First-principles data

- HgCdSeS [R3m]: r2SCAN lattice contribution to the thermal conductivity along a at 300 K (Boltzmann transport, r2SCAN functional) 1.33 W/m·K, lattice contribution to the thermal conductivity along b at 300 K (Boltzmann transport, r2SCAN meta-GGA) 1.33 W/m·K, lattice thermal conductivity κ_L in the c direction at 300 K from the phonon BTE with the r2SCAN functional 0.74 W/m·K, mean free path above which phonons carry half of the heat at 300 K (Boltzmann transport, r²SCAN) 7.6 nm, average LTC at 300 K excluding isotope scattering, from r2SCAN Boltzmann transport calculations 1.14 W/m·K, τ_4ph⁻¹/τ_tot⁻¹ for heat-carrying modes (r2SCAN-BTE, T = 300 K) 43.0 %
- Y5AsS4 [I4/m]: PBEsol with the coupling to phonons electronic heat capacity coefficient γ_el 14.11 mJ/(mol K²)
- (112) Ti2CuSi2 surface [C2/m]: r2SCAN E_vac − E_F 4.7 eV
- chalcopyrite lithium indium telluride: a photodiode's simulation (drift-diffusion, with HSE06's gap and AMSET on r2SCAN's bands) (remark: for evenly absorbed light, since the calculation absorbs none) bandwidth (BW) as a photodiode 2.07 GHz, saturation photocurrent density 346.7 A/cm²